Simulation summary

orthorhombic Pd4Y in Imma; DFT-r2SCAN; plasma frequency: 3.92 eV; rms Fermi velocity: 4.55 ×10⁵ m/s; resistivity times mean free path: 16.7 ×10⁻¹⁶ Ω m²; lowest plasma frequency: 2.95 eV; highest plasma frequency: 4.81 eV; resistivity times mean free path along best axis: 10.9 ×10⁻¹⁶ Ω m²
rhombohedral Fe6NRh3 in R-3m; DFT-r2SCAN; plasma frequency: 2.13 eV; rms Fermi velocity: 1.95 ×10⁵ m/s; resistivity times mean free path: 27.5 ×10⁻¹⁶ Ω m²; lowest plasma frequency: 1.83 eV; highest plasma frequency: 2.27 eV; resistivity times mean free path along best axis: 25.8 ×10⁻¹⁶ Ω m²
hexagonal HfPd2Sb in P63/mmc; DFT-r2SCAN; plasma frequency: 3.75 eV; rms Fermi velocity: 4.27 ×10⁵ m/s; resistivity times mean free path: 16.7 ×10⁻¹⁶ Ω m²; lowest plasma frequency: 2.18 eV; highest plasma frequency: 4.32 eV; resistivity times mean free path along best axis: 13.1 ×10⁻¹⁶ Ω m²
V6GaAl in Amm2; DFT-r2SCAN; plasma frequency: 1.94 eV; rms Fermi velocity: 2.09 ×10⁵ m/s; resistivity times mean free path: 28.7 ×10⁻¹⁶ Ω m²; lowest plasma frequency: 1.84 eV; highest plasma frequency: 2.08 eV; resistivity times mean free path along best axis: 24.8 ×10⁻¹⁶ Ω m²
Ca2Ag4ZnGa3 in P-4m2; DFT-r2SCAN; plasma frequency: 6.10 eV; rms Fermi velocity: 7.58 ×10⁵ m/s; resistivity times mean free path: 10.7 ×10⁻¹⁶ Ω m²; lowest plasma frequency: 5.44 eV; highest plasma frequency: 6.40 eV; resistivity times mean free path along best axis: 9.43 ×10⁻¹⁶ Ω m²
rhombohedral RhSe in R3m; DFT-r2SCAN; plasma frequency: 3.28 eV; rms Fermi velocity: 4.04 ×10⁵ m/s; resistivity times mean free path: 19.6 ×10⁻¹⁶ Ω m²; lowest plasma frequency: 2.44 eV; highest plasma frequency: 4.51 eV; resistivity times mean free path along best axis: 11.4 ×10⁻¹⁶ Ω m²
monoclinic AgPdSe4 in P2/c; DFT-r2SCAN; plasma frequency: 2.50 eV; rms Fermi velocity: 2.69 ×10⁵ m/s; resistivity times mean free path: 23.8 ×10⁻¹⁶ Ω m²; lowest plasma frequency: 2.18 eV; highest plasma frequency: 2.81 eV; resistivity times mean free path along best axis: 20.7 ×10⁻¹⁶ Ω m²
orthorhombic Al4DyNi in Cmcm; DFT-r2SCAN; plasma frequency: 4.41 eV; rms Fermi velocity: 6.16 ×10⁵ m/s; resistivity times mean free path: 16.7 ×10⁻¹⁶ Ω m²; lowest plasma frequency: 2.96 eV; highest plasma frequency: 5.18 eV; resistivity times mean free path along best axis: 12.3 ×10⁻¹⁶ Ω m²
orthorhombic Bi3Cs3In2 in Cmcm; r2SCAN+rVV10; plasma frequency: 0.27 eV; rms Fermi velocity: 2.48 ×10⁵ m/s; lowest plasma frequency: 0.16 eV; highest plasma frequency: 0.37 eV
orthorhombic GaV5 in Cmmm; DFT-r2SCAN; plasma frequency: 2.84 eV; rms Fermi velocity: 2.31 ×10⁵ m/s; resistivity times mean free path: 15.3 ×10⁻¹⁶ Ω m²; lowest plasma frequency: 1.91 eV; highest plasma frequency: 3.76 eV; resistivity times mean free path along best axis: 8.57 ×10⁻¹⁶ Ω m²
tetragonal AgIn2Se4 in P-42m; r2SCAN+rVV10; plasma frequency: 2.40 eV; rms Fermi velocity: 3.17 ×10⁵ m/s; resistivity times mean free path: 28.4 ×10⁻¹⁶ Ω m²; lowest plasma frequency: 1.32 eV; highest plasma frequency: 2.79 eV; resistivity times mean free path along best axis: 22.0 ×10⁻¹⁶ Ω m²
tetragonal La3N6Ti2 in I4/mmm; DFT-r2SCAN; plasma frequency: 2.30 eV; rms Fermi velocity: 3.58 ×10⁵ m/s; resistivity times mean free path: 35.5 ×10⁻¹⁶ Ω m²; lowest plasma frequency: 0.16 eV; highest plasma frequency: 2.81 eV; resistivity times mean free path along best axis: 23.7 ×10⁻¹⁶ Ω m²
orthorhombic CuGe2P3 in Imm2; DFT-r2SCAN; plasma frequency: 0.63 eV; rms Fermi velocity: 3.06 ×10⁵ m/s; resistivity times mean free path: 415 ×10⁻¹⁶ Ω m²; lowest plasma frequency: 0.37 eV; highest plasma frequency: 0.88 eV; resistivity times mean free path along best axis: 225 ×10⁻¹⁶ Ω m²
orthorhombic AuCuNi in Cmcm; DFT-r2SCAN; plasma frequency: 5.48 eV; rms Fermi velocity: 5.15 ×10⁵ m/s; resistivity times mean free path: 9.56 ×10⁻¹⁶ Ω m²; lowest plasma frequency: 5.43 eV; highest plasma frequency: 5.57 eV; resistivity times mean free path along best axis: 9.40 ×10⁻¹⁶ Ω m²
hexagonal AlSb2Sc6 in P-62m; DFT-r2SCAN; plasma frequency: 1.70 eV; rms Fermi velocity: 1.99 ×10⁵ m/s; resistivity times mean free path: 38.3 ×10⁻¹⁶ Ω m²; lowest plasma frequency: 1.45 eV; highest plasma frequency: 2.11 eV; resistivity times mean free path along best axis: 25.8 ×10⁻¹⁶ Ω m²
rhombohedral Ag2InSr4 in R-3m; DFT-r2SCAN; plasma frequency: 2.60 eV; rms Fermi velocity: 3.87 ×10⁵ m/s; resistivity times mean free path: 30.7 ×10⁻¹⁶ Ω m²; lowest plasma frequency: 2.60 eV; highest plasma frequency: 2.61 eV; resistivity times mean free path along best axis: 28.8 ×10⁻¹⁶ Ω m²